Calculated properties

According to r2SCAN meta-GGA, Ca2AgZnF8 (space group #2) has an Ag magnetic moment of 0.58 Bohr magnetons. According to r2SCAN meta-GGA, TlNiMnSe3 (space group P21/m) has a Ni magnetic moment of -1.00 Bohr magnetons and a Mn magnetic moment of 3.75 Bohr magnetons.